[Kwant, on bands from HSE06 with spin-orbit coupling] chalcopyrite MgSiAs2 (I-42d): peak forward tunnelling current = -3.3 log₁₀ of A/cm², tunnelling resistance at zero bias = 1.8 log₁₀ of Ω cm², tunnelling current at a reverse bias of 0.3 V = -1.08 log₁₀ of A/cm²
[Kwant, on bands from HSE06 with spin-orbit coupling] SnInCuS4 thiospinel (Imma) (remark: for an indirect gap, without phonons): peak forward tunnelling current = -4.55 log₁₀ of A/cm², tunnelling resistance at zero bias = 2.3 log₁₀ of Ω cm², tunnelling current at a reverse bias of 0.3 V = 3.4 log₁₀ of A/cm²
[Kwant, on bands from HSE06 with spin-orbit coupling] SnSr2 (Pnma): peak forward tunnelling current = 2.3 log₁₀ of A/cm², tunnelling resistance at zero bias = -4 log₁₀ of Ω cm², tunnelling current at a reverse bias of 0.3 V = 4.55 log₁₀ of A/cm²
[Kwant, on bands from HSE06 with spin-orbit coupling] Cu3Ca2SbO6 (R-3c) (remark: or less): peak forward tunnelling current = -6 log₁₀ of A/cm²
[Kwant, on bands from HSE06 with spin-orbit coupling] Sr3Sb2Te2S4 (R-3m): peak forward tunnelling current = 1.1 log₁₀ of A/cm², tunnelling resistance at zero bias = -2 log₁₀ of Ω cm², tunnelling current at a reverse bias of 0.3 V = -0.27 log₁₀ of A/cm²
[Kwant, on bands from HSE06 with spin-orbit coupling] tetragonal double perovskite GaSr2SbO6 (remark: or less): peak forward tunnelling current = -6 log₁₀ of A/cm², tunnelling current at a reverse bias of 0.3 V = -6 log₁₀ of A/cm²
[Kwant, on bands from HSE06 with spin-orbit coupling] delafossite InCuO2 (R-3m) (remark: or less, for an indirect gap, without phonons): peak forward tunnelling current = -6 log₁₀ of A/cm², tunnelling current at a reverse bias of 0.3 V = -6 log₁₀ of A/cm²